Computed values

cubic Y2O3 (space group Ia-3), Al on Y's site next to a vacancy of O, charge +2, C1 symmetry by HSE06 at r2SCAN's lattice (remark: the structure may be metastable in r2SCAN) => average distance between the defect Al atom and 4 neighboring O atoms 1.831 Å